RbErZnSe3 (Cmcm), Ge on Se's site by the study of a defect (r2SCAN+rVV10, against HSE06's band edges, with one trapped carrier's self-interaction removed) → defect formation enthalpy at mid-gap EF under the growth conditions most favourable to the defect 2.21 eV
BiSb3Te6 (R3m, No. 160) by HSE06+D3 → atomic volume 30.8 Å^3/atom
lanthanum calcium oxyborate (Ca4LaO(BO3)3) (Cm, No. 8), neutral lanthanum vacancy (V_La), La-rich by r²SCAN → formation energy E_f 13.04 eV
U2Al3Si (R-3m) by r²SCAN → total DOS at the Fermi energy 0.557 per eV per atom
Ti3N (R-3c, No. 167), dilute Mg impurity by r²SCAN → magnesium heat of solution 1.54 eV, heat of solution of magnesium at its solubility limit 1.54 eV, Mg impurity relaxation volume Ω_rel 1.5 Å^3
octalithium stannate (Li8SnO6) (R-3, No. 148) by the study of doping limits (r2SCAN, against HSE06's band edges) → EC − EF at the n-type doping limit 1.95 eV
Ca8Y (I4/mmm, No. 139) by r2SCAN+rVV10 → elongation of the equilibrium crystal shape 1.11, degree of flatness of the equilibrium particle shape 1, weighted surface energy of the Wulff shape 0.55 J/m^2, formation energy of a 5 nm nanoparticle 0.237 eV per atom, degree of sphericity of the equilibrium crystal habit 0.92
Sn4SI6 (C2/m, No. 12) by r2SCAN+rVV10 → calculated band gap Eg 1.38 eV
Sr2AuZn (Amm2, No. 38) by r2SCAN+rVV10 → bulk modulus B 35 GPa
Nb5Ga2Sb (I4/mcm), (211) surface by r²SCAN → specific surface energy 2.22 J/m^2
GdCl3 (Cmcm) by r²SCAN → modulus of elasticity in shear 13 GPa, Young modulus 32 GPa
Zr3AsTe3 (Cm) by r2SCAN+rVV10 → modulus of elasticity in shear 41 GPa, Young modulus 104 GPa